First-principles data

When Y3CuTe5 (Cmcm) is calculated with r²SCAN, quasi-harmonic to first order, the average linear CTE at 300 K (r2SCAN) is 13.9 ppm/K, the r²SCAN mean coefficient of linear thermal expansion (CLTE) between 300 and 1000 K is 14.2 ppm/K, the average Grüneisen parameter at 300 K (r2SCAN) is 1.07 and the r2SCAN thermal pressure coefficient at 300 K is 1.31 MPa/K. When Nb6BiSb (Pm-3) is calculated with r²SCAN, quasi-harmonic to first order, the average linear CTE at 300 K (r2SCAN) is 7.4 ppm/K, the r²SCAN mean coefficient of linear thermal expansion (CLTE) between 300 and 1000 K is 7.7 ppm/K, the average Grüneisen parameter at 300 K (r2SCAN) is 1.80 and the r2SCAN thermal pressure coefficient at 300 K is 3.80 MPa/K.